Simulation summary

r2SCAN+rVV10 gives a Si DB backed by three O atoms near the Si0.75Ge0.25(001)/SiO2 interface, Si0.75Ge0.25 strained to Si (3.6 Å into the amorphous SiO2 from interface 2, total charge 0, reaction: Si• + HCl → Si-Cl + H) (remark: one path at one site in one model; the released atom ends up bonded, not free; an end point may not be fully relaxed; not checked against measurements) an energy of the final state relative to the neutral dangling bond alone and HCl in the gas of -1.87 eV and a reaction energy from separated reactants to separated products of -0.62 eV.